Computed values

crystal	symmetry	functional	result
CaB2C2	I4/mcm, tetragonal	r²SCAN+rVV10	net magnetic moment μ 0.00 μB per atom
ThAgAu2 intermetallic	P63/mmc, hexagonal	r2SCAN meta-GGA	net magnetic moment μ 0.00 μB per atom
Si: the Si(001) surface with 2 B, 1 Si and 3 H added, structure 2835ab	-	PBEsol	ΔE vs. initial structure -0.63 eV
NiPtAl2 intermetallic	P21, monoclinic	r2SCAN meta-GGA	density 9.56 g cm⁻³; energy relative to the most stable decomposition products 27 meV atom⁻¹; cohesive energy per atom 5.24 eV atom⁻¹; electronic density of states at the Fermi level N(E_F) 0.21 per eV per atom